Simulation summary

Cs2Sr2AsSb (P4mm), neutral Cs vacancy (9-fold site), 24-atom cell by TASK -> total spin magnetic moment of the cell 0.929 μ_B, highest spin moment of any atom 0.055 μ_B
HfSn3O8 (Cm, monoclinic), V_Sn (q = 0) center (site 3 of 3), 36-atom supercell by r²SCAN -> total spin magnetic moment of the cell 4 μ_B, highest spin moment of any atom 0.845 μ_B
PdNi7 (Fm-3m, cubic), Au_Pd center, site fraction 1/4 by r²SCAN (remark: doubtful) -> total spin magnetic moment of the cell 21.66 μ_B
Eu2SiS4 (europium(II) thiosilicate) (P21/m, monoclinic), Lu_Eu center (site 2 of 2), 25% Lu-doped by PBEsol+U (remark: doubtful) -> total spin magnetic moment of the cell 21 μ_B, highest spin moment of any atom 6.734 μ_B
W2CrSe4Te2 (P3m1, trigonal), V_Se (q = 0) center (site 3 of 4), 36-atom supercell by rVV10 (remark: doubtful) -> total spin magnetic moment of the cell 0.000 μ_B, highest spin moment of any atom 1.638 μ_B
La2Cl5At (Pm, monoclinic), V_Cl (q = 0) center (site 1 of 5), 32-atom supercell by r2SCAN+rVV10 -> total spin magnetic moment of the cell 1 μ_B, highest spin moment of any atom 0.152 μ_B
PbCd3SSe3 (Pmm2, orthorhombic), Sb_Pb center, site fraction 1/4 by TASK -> total spin magnetic moment of the cell 0.988 μ_B, highest spin moment of any atom 0.341 μ_B
Sn2Ge3SiN8 (R3m, rhombohedral), V_Ge (q = 0) center, 28-atom supercell by r²SCAN -> total spin magnetic moment of the cell 4 μ_B, highest spin moment of any atom 0.651 μ_B